DFT results

r2SCAN run on SrNiOS [P4/nmm], at 300 K finished: 3rd-order/2nd-order force ratio in percent for thermal displacements with classical statistics = 20, percent 4-phonon contribution to τ⁻¹ of heat-carrying phonons = 14, percentage of lattice thermal conductivity from wave-like tunnelling = 5
r2SCAN run on SrMgGe2O6 [C2/c], at 600 K finished: 3rd-order/2nd-order force ratio in percent for thermal displacements with classical statistics = 22, percent 4-phonon contribution to τ⁻¹ of heat-carrying phonons = 8, percentage of lattice thermal conductivity from wave-like tunnelling = 22
r2SCAN+rVV10 run on CsGa3S5 [P21/c], at 600 K finished: 3rd-order/2nd-order force ratio in percent for thermal displacements with classical statistics = 26, percent 4-phonon contribution to τ⁻¹ of heat-carrying phonons = 17, percentage of lattice thermal conductivity from wave-like tunnelling = 34
r2SCAN run on Sr2NF [Fd-3m], at 300 K finished: 3rd-order/2nd-order force ratio in percent for thermal displacements with classical statistics = 17, percent 4-phonon contribution to τ⁻¹ of heat-carrying phonons = 13, percentage of lattice thermal conductivity from wave-like tunnelling = 18
r2SCAN+rVV10 run on Y2Se3 [Fddd], at 300 K finished: 3rd-order/2nd-order force ratio in percent for thermal displacements with classical statistics = 18, percent 4-phonon contribution to τ⁻¹ of heat-carrying phonons = 4, percentage of lattice thermal conductivity from wave-like tunnelling = 7
r2SCAN+rVV10 run on Sr2BiAlSe5 [Cmc21], at 600 K finished: 3rd-order/2nd-order force ratio in percent for thermal displacements with classical statistics = 28, percent 4-phonon contribution to τ⁻¹ of heat-carrying phonons = 18, percentage of lattice thermal conductivity from wave-like tunnelling = 29
r2SCAN+rVV10 run on Sr3Si2P4 [C2/c], at 300 K finished: 3rd-order/2nd-order force ratio in percent for thermal displacements with classical statistics = 18, percent 4-phonon contribution to τ⁻¹ of heat-carrying phonons = 7, percentage of lattice thermal conductivity from wave-like tunnelling = 4
r2SCAN run on Ag3SnP7 [P21/m], at 600 K finished: 3rd-order/2nd-order force ratio in percent for thermal displacements with classical statistics = 25, percent 4-phonon contribution to τ⁻¹ of heat-carrying phonons = 16, percentage of lattice thermal conductivity from wave-like tunnelling = 12
r2SCAN+rVV10 run on BiInS3 [Pnma], at 300 K finished: 3rd-order/2nd-order force ratio in percent for thermal displacements with classical statistics = 18, percent 4-phonon contribution to τ⁻¹ of heat-carrying phonons = 7, percentage of lattice thermal conductivity from wave-like tunnelling = 15
r2SCAN run on Ba4PdO6 [R-3c], at 300 K finished: 3rd-order/2nd-order force ratio in percent for thermal displacements with classical statistics = 17, percent 4-phonon contribution to τ⁻¹ of heat-carrying phonons = 5, percentage of lattice thermal conductivity from wave-like tunnelling = 11
r2SCAN run on MgIn2TiO6 [R3], at 600 K finished: 3rd-order/2nd-order force ratio in percent for thermal displacements with classical statistics = 22, percent 4-phonon contribution to τ⁻¹ of heat-carrying phonons = 9, percentage of lattice thermal conductivity from wave-like tunnelling = 16
r2SCAN+U run on CoTi4(PO4)6 [R-3], at 600 K finished: 3rd-order/2nd-order force ratio in percent for thermal displacements with classical statistics = 19, percent 4-phonon contribution to τ⁻¹ of heat-carrying phonons = 30, percentage of lattice thermal conductivity from wave-like tunnelling = 57
r2SCAN+rVV10 run on Ba2ZnBi2 [Ibam], at 300 K finished: 3rd-order/2nd-order force ratio in percent for thermal displacements with classical statistics = 22, percent 4-phonon contribution to τ⁻¹ of heat-carrying phonons = 6, percentage of lattice thermal conductivity from wave-like tunnelling = 6
r2SCAN+rVV10 run on HgCdTe2 [Cm], at 300 K finished: 3rd-order/2nd-order force ratio in percent for thermal displacements with classical statistics = 26, percent 4-phonon contribution to τ⁻¹ of heat-carrying phonons = 39, percentage of lattice thermal conductivity from wave-like tunnelling = 14
r2SCAN run on SrAgF4 [C2/m], at 300 K finished: 3rd-order/2nd-order force ratio in percent for thermal displacements with classical statistics = 25, percent 4-phonon contribution to τ⁻¹ of heat-carrying phonons = 16, percentage of lattice thermal conductivity from wave-like tunnelling = 8
r2SCAN+rVV10 run on Bi3GaS6 [Cmc21], at 300 K finished: 3rd-order/2nd-order force ratio in percent for thermal displacements with classical statistics = 20, percent 4-phonon contribution to τ⁻¹ of heat-carrying phonons = 23, percentage of lattice thermal conductivity from wave-like tunnelling = 45